Simulation summary

AlPt$_2$Li (No. 139) by r²SCAN -> density 13.20 g/cc, E$_{hull}$ (compound itself excluded from the hull) -60 meV per atom, cohesive energy of the solid 5.15 eV atom⁻¹, density of states at the Fermi level 0.17 per eV per atom
spinel CdY$_2$S$_4$ by r2SCAN+rVV10 -> density 3.95 g/cc, E$_{hull}$ (compound itself excluded from the hull) 6 meV per atom, cohesive energy of the solid 5.14 eV atom⁻¹; vs measured: density = 3.94 g/cm³ (spinel, X-ray density)
Os$_2$ScSi$_2$ (No. 139) by r2SCAN+rVV10 -> density 10.15 g/cc, E$_{hull}$ (compound itself excluded from the hull) 39 meV per atom, cohesive energy of the solid 6.85 eV atom⁻¹, density of states at the Fermi level 0.57 per eV per atom
Cs$_3$BAs$_2$ (No. 15) by r2SCAN+rVV10 -> density 4.04 g/cc, E$_{hull}$ (compound itself excluded from the hull) -54 meV per atom, cohesive energy of the solid 3.01 eV atom⁻¹; vs measured: Cs3BAs2 (phase not stated): density = 3.929 g/cm³ (monoclinic, calculated from X-ray cell)
CdHg (No. 191) by r2SCAN+rVV10 -> density 10.71 g/cc, E$_{hull}$ (compound itself excluded from the hull) 48 meV per atom, cohesive energy of the solid 1.00 eV atom⁻¹, density of states at the Fermi level 0.30 per eV per atom
ZnHgGeSe$_4$ (No. 82) by r2SCAN+rVV10 -> density 6.21 g/cc, E$_{hull}$ (compound itself excluded from the hull) 2 meV per atom, cohesive energy of the solid 2.91 eV atom⁻¹
Cs2TaO3F (Cmmm) by r2SCAN+rVV10 -> density 6.77 g/cc, cohesive energy of the solid 5.58 eV atom⁻¹
CuNa$_3$I$_4$ (No. 217), spin polarization neglected by r2SCAN+rVV10 -> density 4.41 g/cc, cohesive energy of the solid 2.72 eV atom⁻¹